Calculated properties

crystal; symmetry; system; method; remark; result
WCo5; No. 65; +2.4% biaxial strain in the (001) plane; BLYP; -; "density of states within about 0.2 eV of the Fermi energy 1.220 states/eV per atom; DOS spin polarization near E_F -31.79 %; maximum spin magnetic moment on a single atom 1.174 μ_B"
BaBi2; No. 63; -; BEEF-vdW; -; "density of states within about 0.2 eV of the Fermi energy 0.352 states/eV per atom; energy relative to the P21/m phase 22.01 meV/atom"
ZrNbSi2As2; No. 99; -; r2SCAN meta-GGA; -; "density of states within about 0.2 eV of the Fermi energy 0.257 states/eV per atom; G_VRH 93.69 GPa; VRH Young's modulus 230.8 GPa; C11 265.8 GPa; C12 76.96 GPa; C13 77.33 GPa"
SnHf2S5Te; No. 156; -; DFT-LDA; -; density of states within about 0.2 eV of the Fermi energy 0.333 states/eV per atom
CuAuNiSn2; P3m1; -; r2SCAN meta-GGA; -; density of states within about 0.2 eV of the Fermi energy 0.316 states/eV per atom
In4BN4As; No. 160; at 1 GPa; DFT (PBEsol); -; density of states within about 0.2 eV of the Fermi energy 0.182 states/eV per atom
Cs2RhBr5; No. 123; -; WC; doubtful; density of states within about 0.2 eV of the Fermi energy 1.218 states/eV per atom
Rh3P2; No. 115; -; optB86b-vdW; -; density of states within about 0.2 eV of the Fermi energy 0.511 states/eV per atom
La3Pt2AuIn3; P-62m; -; DFT-LDA; -; density of states within about 0.2 eV of the Fermi energy 0.659 states/eV per atom
ZrTaS2Te2; No. 156; -3.6% uniaxial strain along [1-100], other dimensions held; SOGGA; -; density of states within about 0.2 eV of the Fermi energy 0.577 states/eV per atom
Eu2MgZnAl6; No. 21; +1.5% biaxial strain in the (100) plane; DFT (PBEsol); doubtful; density of states within about 0.2 eV of the Fermi energy 0.853 states/eV per atom
WAl4; I4/m; -; OFR2; -; density of states within about 0.2 eV of the Fermi energy 0.501 states/eV per atom